Calculated properties

FeB-type LaCu by ab initio molecular dynamics (r²SCAN, at a learned potential's melting point) => volume of the crystal at the calculated melting point, by ab initio dynamics 25.67 Å³ per atom
Pr3NiSi3 [Imm2] by ab initio molecular dynamics (r²SCAN, at a learned potential's melting point) => volume of the crystal at the calculated melting point, by ab initio dynamics 24.10 Å³ per atom
cubic Y4AuGa12 [Im-3m] by ab initio molecular dynamics (r²SCAN, at a learned potential's melting point) => volume of the crystal at the calculated melting point, by ab initio dynamics 20.04 Å³ per atom